The reaction N-H* + MoCl5 → N-MoCl4* + HCl at a full inhibitor layer of CF3C2H4SH (bound by CF3C2H4SH + NH2* → C3H4SF3* + NH3; 3.4 per nm²) on amorphous Si3N4 with 4.3×10¹⁴ cm⁻² NH2 and 4.3×10¹⁴ cm⁻² NH (supercell area 1.16 nm², p_gas = 10 Pa) was studied in transition-state theory on rev-vdW-DF2//r2SCAN+rVV10 (remark: not checked against measurements; from a constrained structure, not a true saddle; its edge-sharing tetrahedra may be unusually reactive; one patch of a glass that a learned potential made; the slab has a lower form; with estimated vibrations), where its decadic logarithm of the rate coefficient in s⁻¹ for reaction out of the adsorbed state at 400 °C equals 1.4.